Task: estimate the DFT (PBEsol) result for AgAuTe2 (#156).
Answer: elastic constant C13 55.87 GPa, elastic constant C33 100.0 GPa, elastic constant C44 8.51 GPa, Drude plasma energy (mean over directions) 4.553 eV, Drude plasma energy (in the basal plane) 4.732 eV and Drude plasma energy (along c) 4.173 eV

Task: estimate the DFT (PBEsol) result for In2SnSb (#160).
Answer: elastic constant C13 44.19 GPa, elastic constant C33 65.17 GPa, elastic constant C44 19.00 GPa, Drude plasma energy (mean over directions) 6.293 eV, Drude plasma energy (in the basal plane) 5.122 eV and Drude plasma energy (along c) 8.145 eV

Task: estimate the DFT (PBEsol) result for ordered Mg0.2Cd0.8Se0.4Te0.6 (#160).
Answer: elastic constant C13 30.34 GPa, elastic constant C33 70.02 GPa, elastic constant C44 11.63 GPa, Poisson's ratio (Hill average) 0.356, longitudinal speed of sound in a polycrystal 3.402 km/s and transverse speed of sound in a polycrystal 1.607 km/s

Q: What does HISS give for CaInSiH (P3m1)?
A: The elastic constant C13 is 19.40 GPa, the elastic constant C33 is 56.99 GPa, the elastic constant C44 is 29.13 GPa, the Poisson's ratio (Hill average) is 0.215, the longitudinal speed of sound in a polycrystal is 4.981 km/s and the transverse speed of sound in a polycrystal is 3.000 km/s.

Q: What does HSEsol give for Ti2Rh2BiAs (#115)?
A: The elastic constant C13 is 136.7 GPa, the elastic constant C33 is 240.8 GPa, the elastic constant C44 is 63.54 GPa, the Poisson's ratio (Hill average) is 0.344, the longitudinal speed of sound in a polycrystal is 5.238 km/s and the transverse speed of sound in a polycrystal is 2.557 km/s.

Q: What does r2SCAN meta-GGA give for TaCu2Al (#123)?
A: The elastic constant C13 is 140.2 GPa, the elastic constant C33 is 209.3 GPa, the elastic constant C44 is 127.3 GPa, the Poisson's ratio (Hill average) is 0.306, the longitudinal speed of sound in a polycrystal is 5.157 km/s and the transverse speed of sound in a polycrystal is 2.727 km/s.

Task: estimate the DFT (PBEsol) result for Zr2ZnAl (#123).
Answer: elastic constant C13 91.75 GPa, elastic constant C33 150.5 GPa, elastic constant C44 90.36 GPa, Drude plasma energy (mean over directions) 4.458 eV, Drude plasma energy (in the basal plane) 4.992 eV and Drude plasma energy (along c) 3.129 eV

Q: What does DFT (PBEsol) give for Li2Be2PSb (P4mm)?
A: The elastic constant C13 is 22.72 GPa, the elastic constant C33 is 90.42 GPa, the elastic constant C44 is 32.98 GPa, the Poisson's ratio (Hill average) is 0.285, the longitudinal speed of sound in a polycrystal is 5.126 km/s and the transverse speed of sound in a polycrystal is 2.810 km/s.

Task: estimate the DFT (PBEsol) result for Al3B2P3As2 (#160).
Answer: elastic constant C13 51.07 GPa, elastic constant C33 231.6 GPa, elastic constant C44 45.52 GPa, Poisson's ratio (Hill average) 0.257, Vickers hardness (empirical estimate) 8.411 GPa and longitudinal speed of sound in a polycrystal 7.235 km/s

Q: What does DFT (PBEsol) give for LiCuGa2Se4 (I-4)?
A: The elastic constant C13 is 44.08 GPa, the elastic constant C33 is 74.80 GPa, the elastic constant C44 is 31.01 GPa, the Poisson's ratio (Hill average) is 0.310, the longitudinal speed of sound in a polycrystal is 4.132 km/s and the transverse speed of sound in a polycrystal is 2.168 km/s.

Task: estimate the HSE06 hybrid DFT result for Mg2Be4S3Se3 (P3m1).
Answer: elastic constant C13 37.96 GPa, elastic constant C33 164.8 GPa, elastic constant C44 24.60 GPa, Poisson's ratio (Hill average) 0.291, longitudinal speed of sound in a polycrystal 6.173 km/s and transverse speed of sound in a polycrystal 3.351 km/s

Task: estimate the PBEsol+D3(BJ) result for Ca2H2BrI (#99) (remark: doubtful: it relaxed to a cell whose proportions differ from the given one's by over 8%).
Answer: elastic constant C13 30.59 GPa, elastic constant C33 39.60 GPa, elastic constant C44 34.49 GPa, Poisson's ratio (Hill average) 0.225, longitudinal speed of sound in a polycrystal 4.281 km/s and transverse speed of sound in a polycrystal 2.551 km/s